[DFT-r2SCAN] Ni-Pd-Pt compound Ni6PdPt5 (#71): plasma frequency = 6.19 eV, rms Fermi velocity = 4.23 ×10⁵ m/s, resistivity times mean free path = 6.70 ×10⁻¹⁶ Ω m², lowest plasma frequency = 5.84 eV, highest plasma frequency = 6.38 eV, resistivity times mean free path along best axis = 6.44 ×10⁻¹⁶ Ω m²
[DFT-r2SCAN] Hf3Zr4TiN8 (hafnium zirconium titanium nitride) (#166): plasma frequency = 6.98 eV, rms Fermi velocity = 7.91 ×10⁵ m/s, resistivity times mean free path = 8.32 ×10⁻¹⁶ Ω m², lowest plasma frequency = 6.81 eV, highest plasma frequency = 7.07 eV, resistivity times mean free path along best axis = 8.19 ×10⁻¹⁶ Ω m²
[DFT-r2SCAN] CrMn2AsN (#121): plasma frequency = 2.86 eV, rms Fermi velocity = 3.60 ×10⁵ m/s, resistivity times mean free path = 22.9 ×10⁻¹⁶ Ω m², lowest plasma frequency = 1.24 eV, highest plasma frequency = 3.39 eV, resistivity times mean free path along best axis = 16.7 ×10⁻¹⁶ Ω m²
[r2SCAN+rVV10] protactinium diantimonide (PaSb2) (#129): plasma frequency = 3.07 eV, rms Fermi velocity = 3.57 ×10⁵ m/s, resistivity times mean free path = 21.4 ×10⁻¹⁶ Ω m², lowest plasma frequency = 1.07 eV, highest plasma frequency = 3.68 eV, resistivity times mean free path along best axis = 15.2 ×10⁻¹⁶ Ω m²
[DFT-r2SCAN] Hf2Fe2Ge2C (C2/m): plasma frequency = 2.37 eV, rms Fermi velocity = 3.34 ×10⁵ m/s, resistivity times mean free path = 31.6 ×10⁻¹⁶ Ω m², lowest plasma frequency = 2.16 eV, highest plasma frequency = 2.74 eV, resistivity times mean free path along best axis = 25.0 ×10⁻¹⁶ Ω m²
[DFT-r2SCAN] Sr3Au4Si4 (strontium gold silicide) (#71): plasma frequency = 4.01 eV, rms Fermi velocity = 5.65 ×10⁵ m/s, resistivity times mean free path = 18.3 ×10⁻¹⁶ Ω m², lowest plasma frequency = 3.45 eV, highest plasma frequency = 4.64 eV, resistivity times mean free path along best axis = 14.4 ×10⁻¹⁶ Ω m²
[DFT-r2SCAN] Ca-Ni-Cu compound Ca3NiCu3 (#12): plasma frequency = 3.25 eV, rms Fermi velocity = 4.36 ×10⁵ m/s, resistivity times mean free path = 22.3 ×10⁻¹⁶ Ω m², lowest plasma frequency = 2.65 eV, highest plasma frequency = 3.70 eV, resistivity times mean free path along best axis = 18.1 ×10⁻¹⁶ Ω m²
[DFT-r2SCAN] Zr3Te (zirconium telluride) (#11): plasma frequency = 2.49 eV, rms Fermi velocity = 2.74 ×10⁵ m/s, resistivity times mean free path = 23.6 ×10⁻¹⁶ Ω m², lowest plasma frequency = 1.76 eV, highest plasma frequency = 2.87 eV, resistivity times mean free path along best axis = 18.0 ×10⁻¹⁶ Ω m²
[r2SCAN+rVV10] NH4InI3 (#25): plasma frequency = 2.93 eV, rms Fermi velocity = 8.43 ×10⁵ m/s, resistivity times mean free path = 50.4 ×10⁻¹⁶ Ω m², lowest plasma frequency = 2.41 eV, highest plasma frequency = 3.19 eV, resistivity times mean free path along best axis = 42.6 ×10⁻¹⁶ Ω m²
[DFT-r2SCAN] Sc-Pd-Ag-Al compound ScPd2AgAl2 (#164): plasma frequency = 5.65 eV, rms Fermi velocity = 6.97 ×10⁵ m/s, resistivity times mean free path = 11.1 ×10⁻¹⁶ Ω m², lowest plasma frequency = 4.78 eV, highest plasma frequency = 6.04 eV, resistivity times mean free path along best axis = 9.91 ×10⁻¹⁶ Ω m²
[DFT-r2SCAN] ZrCo2B2 (zirconium cobalt boride) (#11): plasma frequency = 3.21 eV, rms Fermi velocity = 2.90 ×10⁵ m/s, resistivity times mean free path = 15.2 ×10⁻¹⁶ Ω m², lowest plasma frequency = 2.12 eV, highest plasma frequency = 4.09 eV, resistivity times mean free path along best axis = 10.5 ×10⁻¹⁶ Ω m²
[DFT-r2SCAN] EuGe2-type calcium disilicide: plasma frequency = 2.98 eV, rms Fermi velocity = 6.78 ×10⁵ m/s, resistivity times mean free path = 38.9 ×10⁻¹⁶ Ω m², lowest plasma frequency = 2.42 eV, highest plasma frequency = 3.23 eV, resistivity times mean free path along best axis = 33.0 ×10⁻¹⁶ Ω m²
[DFT-r2SCAN] Sc-Rh-Au compound Sc4Rh2Au (#166): plasma frequency = 3.69 eV, rms Fermi velocity = 4.83 ×10⁵ m/s, resistivity times mean free path = 18.0 ×10⁻¹⁶ Ω m², lowest plasma frequency = 3.49 eV, highest plasma frequency = 3.79 eV, resistivity times mean free path along best axis = 17.3 ×10⁻¹⁶ Ω m²
[DFT-r2SCAN] Y-Rh-In compound Y2Rh2In3 (#12): plasma frequency = 3.87 eV, rms Fermi velocity = 5.23 ×10⁵ m/s, resistivity times mean free path = 18.4 ×10⁻¹⁶ Ω m², lowest plasma frequency = 3.38 eV, highest plasma frequency = 4.17 eV, resistivity times mean free path along best axis = 15.4 ×10⁻¹⁶ Ω m²
[DFT-r2SCAN] La2GeSi2 (C2/m): plasma frequency = 2.46 eV, rms Fermi velocity = 3.56 ×10⁵ m/s, resistivity times mean free path = 31.2 ×10⁻¹⁶ Ω m², lowest plasma frequency = 2.29 eV, highest plasma frequency = 2.75 eV, resistivity times mean free path along best axis = 24.8 ×10⁻¹⁶ Ω m²
[DFT-r2SCAN] CaY2Pd2 (P4/mbm): plasma frequency = 3.09 eV, rms Fermi velocity = 3.12 ×10⁵ m/s, resistivity times mean free path = 17.4 ×10⁻¹⁶ Ω m², lowest plasma frequency = 2.97 eV, highest plasma frequency = 3.31 eV, resistivity times mean free path along best axis = 15.2 ×10⁻¹⁶ Ω m²
[DFT-r2SCAN] Ti4C3S (#194): plasma frequency = 2.07 eV, rms Fermi velocity = 3.19 ×10⁵ m/s, resistivity times mean free path = 38.3 ×10⁻¹⁶ Ω m², lowest plasma frequency = 2.06 eV, highest plasma frequency = 2.10 eV, resistivity times mean free path along best axis = 37.9 ×10⁻¹⁶ Ω m²
[DFT-r2SCAN] Heusler Co2MnGa (#225): plasma frequency = 3.16 eV, rms Fermi velocity = 2.79 ×10⁵ m/s, resistivity times mean free path = 15.7 ×10⁻¹⁶ Ω m², spin polarisation of current = 36 %
[DFT-r2SCAN] SmPd2Ge (Pnma): plasma frequency = 2.27 eV, rms Fermi velocity = 3.17 ×10⁵ m/s, resistivity times mean free path = 32.3 ×10⁻¹⁶ Ω m², lowest plasma frequency = 1.74 eV, highest plasma frequency = 2.56 eV, resistivity times mean free path along best axis = 25.7 ×10⁻¹⁶ Ω m²
[DFT-r2SCAN] La5Ni2Ge (lanthanum nickel germanide) (#140): plasma frequency = 2.37 eV, rms Fermi velocity = 2.98 ×10⁵ m/s, resistivity times mean free path = 27.5 ×10⁻¹⁶ Ω m², lowest plasma frequency = 1.66 eV, highest plasma frequency = 2.66 eV, resistivity times mean free path along best axis = 22.9 ×10⁻¹⁶ Ω m²
[DFT-r2SCAN] Sc2Zn15In2 (R-3m): plasma frequency = 4.22 eV, rms Fermi velocity = 6.91 ×10⁵ m/s, resistivity times mean free path = 20.4 ×10⁻¹⁶ Ω m², lowest plasma frequency = 3.87 eV, highest plasma frequency = 4.84 eV, resistivity times mean free path along best axis = 16.7 ×10⁻¹⁶ Ω m²
[r2SCAN+rVV10] tin selenide (SnSe) (#42): plasma frequency = 0.93 eV, rms Fermi velocity = 4.63 ×10⁵ m/s, resistivity times mean free path = 274 ×10⁻¹⁶ Ω m², lowest plasma frequency = 0.83 eV, highest plasma frequency = 1.06 eV, resistivity times mean free path along best axis = 204 ×10⁻¹⁶ Ω m²
[DFT-r2SCAN] SrPdP2 (Cmcm): plasma frequency = 4.54 eV, rms Fermi velocity = 7.23 ×10⁵ m/s, resistivity times mean free path = 18.6 ×10⁻¹⁶ Ω m², lowest plasma frequency = 2.52 eV, highest plasma frequency = 5.89 eV, resistivity times mean free path along best axis = 12.7 ×10⁻¹⁶ Ω m²
[DFT-r2SCAN] Ni7As2Te (#139): plasma frequency = 4.21 eV, rms Fermi velocity = 3.72 ×10⁵ m/s, resistivity times mean free path = 10.7 ×10⁻¹⁶ Ω m², lowest plasma frequency = 1.95 eV, highest plasma frequency = 4.97 eV, resistivity times mean free path along best axis = 7.76 ×10⁻¹⁶ Ω m²